Sc2GeTe [R3m] was studied in GGA-PBEsol, where its DOS near EF (about ±0.2 eV) equals 0.298 states/eV per atom, its mean magnitude of the group velocity on the Fermi surface equals 4.124 10⁵ m/s, its VRH shear modulus G equals 35.09 GPa, its modulus of elasticity (Hill average) equals 90.72 GPa, its elastic constant C11 equals 111.1 GPa and its elastic constant C12 equals 47.14 GPa.

Within GGA-PBEsol, Al3La3RhSn2(10-10) [P-62m] (12.9 Å film) is found to have a DOS near EF (about ±0.2 eV) of 0.622 states/eV per atom.

The (001) surface of Mn6FeCo5 [Immm] (5.9 Å film) was studied in GGA-PBEsol, where its DOS near EF (about ±0.2 eV) equals 1.226 states/eV per atom, its spin polarisation near the Fermi level equals 28.93 % and its largest single-site spin moment (m_max) equals 2.991 Bohr magnetons.

The (100) surface of Ti3Al [I4/mmm] (7.9 Å film) was studied in HSE12s, where its DOS near EF (about ±0.2 eV) equals 0.868 states/eV per atom.

La4Se5Y(110) [I4/mmm] (11.9 Å film) was studied in vdW-DF2, where its DOS near EF (about ±0.2 eV) equals 0.743 states/eV per atom.

Within r²SCAN, the (010) surface of MnCo3Ga2 [Cmmm] (5.9 Å film) is found to have a DOS near EF (about ±0.2 eV) of 0.498 states/eV per atom, a spin polarisation near the Fermi level of -4.88 % and a largest single-site spin moment (m_max) of 3.128 Bohr magnetons.

B3FeMn(001) [Cmcm] (7.4 Å film) was studied in r²SCAN, where its DOS near EF (about ±0.2 eV) equals 0.366 states/eV per atom, its spin polarisation near the Fermi level equals -41.14 % and its largest single-site spin moment (m_max) equals 2.904 Bohr magnetons.

Within r²SCAN, Hf3In2PdPt2Zn [Amm2] is found to have a DOS near EF (about ±0.2 eV) of 0.269 states/eV per atom.

Within r2SCAN+SOC, Ta5Sn [Cmmm] is found to have a DOS near EF (about ±0.2 eV) of 0.651 states/eV per atom.

The (010) surface of TaNbMoP3 [Cm] (9.8 Å film) was studied in vdW-DF3-opt2, where its DOS near EF (about ±0.2 eV) equals 0.633 states/eV per atom.

Co5MoTi6(010) [Cmmm] (18.8 Å film) was studied in GGA-PBEsol, where its DOS near EF (about ±0.2 eV) equals 0.833 states/eV per atom.

Within GGA-PBEsol, N2Y3(11-20) [R-3m] (3.5 Å film) is found to have a DOS near EF (about ±0.2 eV) of 0.960 states/eV per atom.

BaGe3Rh [I4mm] was studied in r²SCAN, where its DOS near EF (about ±0.2 eV) equals 0.375 states/eV per atom.

Within GGA-PBEsol, a (10-10)-oriented film of AuCu5 (about 12 Å thick ({11-20} on the underlying hexagonal axes), with Ag for the outermost Cu) is found to have a DOS near EF (about ±0.2 eV) of 0.267 states/eV per atom.

Within GGA-PBEsol, a (100)-oriented film of CuPd2Zr (about 8 Å thick ({110} on the underlying tetragonal axes), with Au for the outermost Cu) is found to have a DOS near EF (about ±0.2 eV) of 0.827 states/eV per atom.

A (110)-oriented film of La3PdZn (about 10 Å thick (on the ordered crystal's own axes), with Nd for the outermost La) was studied in GGA-PBEsol, where its DOS near EF (about ±0.2 eV) equals 1.464 states/eV per atom, its spin polarisation near the Fermi level equals 30.58 % and its largest single-site spin moment (m_max) equals 3.514 Bohr magnetons.

Ca2RuZn6(0001) [P-3m1] (11.6 Å film) was studied in GGA-PBEsol, where its DOS near EF (about ±0.2 eV) equals 0.502 states/eV per atom.

Within vdW-DF-cx, Pt3Ti2(001) [Cmcm] (9.2 Å film) is found to have a DOS near EF (about ±0.2 eV) of 0.668 states/eV per atom.

Within r²SCAN, CrIr(101) [P4/mmm] (6.4 Å film) is found to have a DOS near EF (about ±0.2 eV) of 1.077 states/eV per atom, a spin polarisation near the Fermi level of 43.94 % and a largest single-site spin moment (m_max) of 3.342 Bohr magnetons.

Within GGA-PBEsol, a (110)-oriented film of Pt2RhTi3 (about 8 Å thick ({110} on the underlying tetragonal axes), with Au for the outermost Pt) is found to have a DOS near EF (about ±0.2 eV) of 1.285 states/eV per atom.

Al4Pt2Rh [R-3m] was studied in r²SCAN, where its DOS near EF (about ±0.2 eV) equals 0.131 states/eV per atom.

Within GGA-PBEsol, the (100) surface of SrPtAl2Si [I4mm] (8.4 Å film) is found to have a DOS near EF (about ±0.2 eV) of 0.333 states/eV per atom.

Cu4HfZn4(100) [I4/mmm] (4.2 Å film) was studied in vdW-DF2 (remark: doubtful), where its DOS near EF (about ±0.2 eV) equals 0.400 states/eV per atom.

GeLaNi(100) [P4/nmm] (8.4 Å film) was studied in GGA-PBEsol, where its DOS near EF (about ±0.2 eV) equals 0.918 states/eV per atom.

Au2PdSn6(100) [C2/m] (15.1 Å film) was studied in vdW-DF-cx, where its DOS near EF (about ±0.2 eV) equals 0.488 states/eV per atom.

A free-standing 2D crystal of NbPtS2Se2 [Pm] (3 layers) was studied in HSEsol, where its DOS near EF (about ±0.2 eV) equals 0.394 states/eV per atom.

Within LDA, AlCuMo2Ru4(11-20) [R-3m] (10.6 Å film) is found to have a DOS near EF (about ±0.2 eV) of 0.601 states/eV per atom.

Within HSEsol+SOC, CsPtF6 [R-3m] is found to have a DOS near EF (about ±0.2 eV) of 0.692 states/eV per atom.

Within r²SCAN, the (001) surface of CaNi4Ge6 [I-42m] (4.4 Å film) (remark: doubtful) is found to have a DOS near EF (about ±0.2 eV) of 0.550 states/eV per atom.

GaInLaY(110) [P4mm] (10.4 Å film) was studied in optPBE-vdW, where its DOS near EF (about ±0.2 eV) equals 0.923 states/eV per atom.

Ge2Ni2Sc [I4/mmm] was studied in BEEF-vdW, where its DOS near EF (about ±0.2 eV) equals 0.739 states/eV per atom.

A (101)-oriented film of CuNb2 (about 8 Å thick, with Li for the outermost Cu) was studied in GGA-PBEsol, where its DOS near EF (about ±0.2 eV) equals 0.971 states/eV per atom.